Crystal, System, Method, Remark, Minimum O-Hf distance between adsorbate O and surface Hf [angstrom], Minimum C-O distance between adsorbate C and surface O [angstrom], Maximum change in C–O bond length upon adsorption [angstrom], "Largest C-C bond length change, adsorbed minus free molecule [angstrom]", Maximum change in C–H bond length upon adsorption [angstrom]
acetic acid adsorbed on bare monoclinic HfO2(-111), "coverage 0.76 per nm², intact", r2SCAN+rVV10, "at best metastable, as a reacted form is lower in r2SCAN+rVV10", 2.10, 1.40, 0.198, 0.011, 0.006